P-site-doped InP (F-43m) with 3.1×10²⁰ Si atoms per cm³ (1.56% of that sublattice), neutral dopants in a periodic supercell, lattice constants fixed at the undoped r2SCAN+rVV10 values, without SOC by r2SCAN meta-GGA (remark: the same calculation in HSE06 missed its lab check) → Burstein–Moss shift of the undoped host at the same hole concentration in the rigid-band approximation 0.214 eV, Drude effective mass for an equal density of holes in the rigid bands of the undoped host 0.496 mₑ, unscreened plasma energy of the undoped host in the rigid-band approximation at the same hole concentration 0.923 eV
R3m InGaZnO4 with 25% of the Zn atoms replaced by Si (3.1×10²¹ cm⁻³), gallium and zinc occupying different crystal layers, neutral dopant superlattice, r2SCAN cell parameters of the undoped host, SOC excluded by LAK on r2SCAN geometries (remark: the same calculation in HSE06 missed its lab check) → Burstein–Moss shift of the undoped host at the same electron concentration in the rigid-band approximation 2.670 eV, electron effective mass from the plasma frequency (undoped host, rigid bands, same n) 0.780 mₑ, unscreened intraband plasma energy ħω_p of the dopant-free host with the Fermi level rigidly shifted to the same electron density 3.29 eV